HSE06 predicts that the V_Pd⁰ defect in La₂Pd₆BSn in C2/m, no. 12 (30-atom supercell) has a D(E) averaged from about 0.4 eV below to about 0.4 eV above EF of 0.409 states/eV per atom. PBEsol predicts that PdNiZn₅ in P4/mmm, no. 123 has an a-axis lattice constant of 3.997 angstrom and a cell parameter along the c axis of 6.126 angstrom. r²SCAN predicts that Fr₄K₂I₃Cl₃ in P-3m1, no. 164 has a hole conductivity effective mass (directional harmonic mean) of 2.695 m₀, an arithmetic mean of the Voigt and Reuss shear moduli of 5.35 GPa, a Hill Young's modulus EH of 14.00 GPa, a c11 of 17.88 GPa, a c12 of 7.50 GPa and a c13 of 10.54 GPa. HSE06 gives W₂AlInO₈ in Cm, no. 8 a V/N of 10.8 Å^3/atom. r²SCAN predicts that Co₅Al in P-62m, no. 189 (remark: doubtful) has an enthalpy of formation of -0.10 eV/atom. PET-OMAD-S (machine-learned potential) predicts that InGa5N3PAs2 in Cm has a bulk modulus K of 92 GPa. r2SCAN+rVV10 gives the Caᵢ⁰ defect in Ca₂MnBr₆ in P-31m, no. 162 (27-atom supercell) a maximum host-atom displacement of 3.236 angstrom. HSE06 predicts that Li₉NS₃ in Pm-3m, no. 221 has a theoretical maximum bandgap in the neighbourhood of the Fermi energy of 3.499 eV and a theoretical electronic gap between occupied and empty levels of 3.499 eV. HSE06 gives the V_Th⁰ defect in RaThN₂ in P6₃/mmc, no. 194 (32-atom supercell) a theoretical electronic gap between occupied and empty levels of 0.000 eV, a total spin moment ms of the cell of 4 Bohr magnetons and a maximum local spin moment of 0.427 Bohr magnetons. PBEsol gives the Mo_Ru defect in Ru₂CoNi₂Al₅ in P4/mmm, no. 123 (1/8 substitution) (remark: doubtful: the cell isn't fully relaxed) a D(E) averaged from about 0.4 eV below to about 0.4 eV above EF of 0.490 states/eV per atom, a spin polarisation in the vicinity of the Fermi level of 3.69 %, a total spin moment ms of the cell of 1.861 Bohr magnetons and a maximum local spin moment of 0.481 Bohr magnetons. v2-sregTM gives a (100)-oriented slab of Hf₂In₅ (t ≈ 10 Å, outermost In atoms replaced with Tl) a D(E) averaged from about 0.2 eV below to about 0.2 eV above EF of 0.728 states/eV per atom. HSE06 predicts that the (11-20) face of LuLaO₂ in R-3m, no. 166 (slab thickness = 6.7 Å) has a work function φ of 2.80 eV. r²SCAN predicts that a neutral Ge vacancy (site 1 of 3) in Sr2PtNi3Ge4 in P-4m2 (30-atom cell, from the pure elements) has a formation energy E_f of 1.91 eV. LDA predicts that the Ta_Al defect in Ti₄AlN₃ MAX phase (25% Ta substitution) (remark: doubtful) has a total spin moment ms of the cell of 0.001 Bohr magnetons and a maximum local spin moment of 0.000 Bohr magnetons. SOGGA gives the (1 0 0) face of MgCuZn₂Se₄ in I-42m, no. 121 (slab thickness = 14.0 Å) a D(E) averaged from about 0.2 eV below to about 0.2 eV above EF of 0.396 states/eV per atom. EAM (force field) gives CoPt₂Cu₄ in P1, no. 1 a bulk modulus K of 168 GPa. r2SCAN+SOC predicts that the (1 0 0) face of GeSiCSn in Pmm2, no. 25 (slab thickness = 12.6 Å) has a D(E) averaged from about 0.2 eV below to about 0.2 eV above EF of 0.130 states/eV per atom. r²SCAN gives the (11-20) face of HfCu₂ in P6/mmm, no. 191 (slab thickness = 6.3 Å) a work function φ of 4.26 eV. PBEsol+DMFT gives CrFeCo2 in I-4m2 a maximum dynamically screened moment of a d shell in the paramagnetic state of 0.743 Bohr magnetons, a largest instantaneous d-shell magnetic moment of 2.070 Bohr magnetons and a quasiparticle mass renormalization of 1.736. HSE06+D3(BJ) gives the Cl_Te defect (site 2 of 2) in Pt₂S₂SeTe in P3m1, no. 156 (1/6 substitution) a D(E) averaged from about 0.4 eV below to about 0.4 eV above EF of 0.173 states/eV per atom. N12 predicts that a neutral Se vacancy (site 2 of 2) in Zn4SSe3 in I-42m (32-atom cell, from the pure elements) (remark: doubtful: it includes the strain energy of another functional's geometry) has a formation energy E_f of 3.44 eV. r2SCAN-L gives HfTaNb in I4mm, no. 107 a theoretical band gap Eg of 0.00 eV. r²SCAN predicts that Cu₂SiS₃ in Imm2, no. 44 (remark: doubtful) has a hole conductivity effective mass (directional harmonic mean) of 1.204 m₀. PBEsol+DMFT predicts that the (0001) face of Ta₄Mo in R-3m, no. 166 (slab thickness = 9.4 Å) has a theoretical band gap Eg of 0.00 eV.